DFT results

intermediate 2 of the Sc(OH)F(H2O)-OSc(OH)2(H2O) + HF2⁻ reaction in water (Sc–O scission, cluster model of Sc2O3), 3 further explicit waters, etchant at 1 mol/L, a path on which the metal first binds the new group; at this point: with the bond whole and a new group other than water on the metal | ωB97M-V/SMD//B3LYP-D4 | Wiberg bond index of the Sc–O bond to the leaving group 0.39 | charge of the central Sc in Knizia's intrinsic atomic orbital scheme 1.41 e | q_IAO(leaving O) -0.85 e
aqueous Sc(OH)F(H2O)-OSc(OH)2(H2O), before any attack on the bond shown by the dash, its lowest tautomer has a proton moved | ωB97M-V/SMD//B3LYP-D4 | Wiberg bond index of the Sc–O bond to the leaving group 0.48 | charge of the central Sc in Knizia's intrinsic atomic orbital scheme 1.51 e | q_IAO(leaving O) -0.85 e | HOMO eigenvalue -10.914 eV | energy of the lowest unoccupied molecular orbital (which may be diffuse) 0.464 eV
first transition state for Sc-O bond cleavage by HF with H3O⁺ in the Sc2O3 cluster model ScF2(H2O)-OSc(OH)2(H2O) in water, 3 further explicit waters, etchant at 1 mol/L, its parts already together, a path on which the metal first binds the new group; at this point: Sc-F forms | ωB97M-V/SMD//B3LYP-D4 | Wiberg bond index of the Sc–O bond to the leaving group 0.51 | charge of the central Sc in Knizia's intrinsic atomic orbital scheme 1.51 e | q_IAO(leaving O) -0.82 e | Wiberg bond order (WBO) of the forming scandium–fluorine bond 0.07
first intermediate for Sc-O bond breaking with aqueous HF2⁻ as the etching species (Sc2O3 represented by the Sc(OH)F(H2O)-OSc(OH)2(H2O) cluster), 3 further explicit waters, etchant at 1 mol/L, a path on which the metal first binds the new group; at this point: with the bond whole and a new group other than water on the metal | ωB97M-V/SMD//B3LYP-D4 | Wiberg bond index of the Sc–O bond to the leaving group 0.37 | charge of the central Sc in Knizia's intrinsic atomic orbital scheme 1.39 e | q_IAO(leaving O) -0.87 e
transition state in the aqueous cleavage of the Sc-O bond of ScF2(H2O)-OSc(OH)2(H2O) (a cluster model of Sc2O3) by water, 3 further explicit waters, in pure water, hydrolysis; at this point: Sc-O breaks | ωB97M-V/SMD//B3LYP-D4 | Wiberg bond index of the Sc–O bond to the leaving group 0.07 | charge of the central Sc in Knizia's intrinsic atomic orbital scheme 1.47 e | q_IAO(leaving O) -0.88 e
intermediate 1 in the scission of the Sc-O bond of Sc2O3 (cluster model Sc(OH)F(H2O)-OSc(OH)2(H2O)) by HCl in an aqueous medium, 3 further explicit waters, etchant at 1 mol/L, its parts already together, a path on which the metal first binds the new group; at this point: with the bond whole and a new group other than water on the metal | ωB97M-V/SMD//B3LYP-D4 | Wiberg bond index of the Sc–O bond to the leaving group 0.43 | charge of the central Sc in Knizia's intrinsic atomic orbital scheme 1.28 e | q_IAO(leaving O) -0.84 e | Sc-Cl Wiberg bond order (new bond) 0.64
transition state 3 of the Sc(OH)F(H2O)-OSc(OH)2(H2O) + HF2⁻ reaction in water (Sc–O scission pathway, cluster model of Sc2O3), 3 further explicit waters, etchant at 1 mol/L, a path on which the metal first binds the new group; at this point: Sc-O breaks | ωB97M-V/SMD//B3LYP-D4 | Wiberg bond index of the Sc–O bond to the leaving group 0.06 | charge of the central Sc in Knizia's intrinsic atomic orbital scheme 1.44 e | q_IAO(leaving O) -0.90 e
TS2 (Sc(OH)2(H2O)-OSc(OH)2(H2O) + HCl, Sc–O cleavage, Sc2O3 cluster model, aq.), 3 further explicit waters, etchant at 1 mol/L, its parts already together, a path on which the metal first binds the new group; at this point: Sc-O breaks | ωB97M-V/SMD//B3LYP-D4 | Wiberg bond index of the Sc–O bond to the leaving group 0.06 | charge of the central Sc in Knizia's intrinsic atomic orbital scheme 1.32 e | q_IAO(leaving O) -0.88 e
third transition state in the aqueous cleavage of the Sc-O bond of Sc(OH)2(H2O)-OSc(OH)2(H2O) (a cluster model of Sc2O3) by H2O2 (keeping its O-O bond), 3 further explicit waters, etchant at 1 mol/L, a path on which the metal first binds the new group; at this point: Sc-O breaks | ωB97M-V/SMD//B3LYP-D4 | Wiberg bond index of the Sc–O bond to the leaving group 0.08 | charge of the central Sc in Knizia's intrinsic atomic orbital scheme 1.38 e | q_IAO(leaving O) -0.87 e
the second transition state in the aqueous cleavage of the Sc-O bond of ScF2(H2O)-OSc(OH)2(H2O) (a cluster model of Sc2O3) by HF, 3 further explicit waters, etchant at 1 mol/L, a path on which the metal first binds the new group; at this point: Sc-O breaks | ωB97M-V/SMD//B3LYP-D4 | Wiberg bond index of the Sc–O bond to the leaving group 0.07 | charge of the central Sc in Knizia's intrinsic atomic orbital scheme 1.51 e | q_IAO(leaving O) -0.87 e